DFT (r2SCAN) run on Hf3Pd4As4 (Pm), (1 0 0)-oriented surface finished: surface energy per unit area = 1.21 J/m2
r²SCAN+U run on NiGeO3 (R-3), (10-17)-oriented surface finished: surface energy per unit area = 1.27 J/m2
DFT (r2SCAN) run on Fe7Si4O16 (P21/c), (102) surface finished: surface energy per unit area = 0.85 J/m2
r²SCAN+U run on Sr15CaCo8Nb8O48 (Cm), (1 1 1)-oriented surface, spin polarization neglected finished: surface energy per unit area = 1.60 J/m2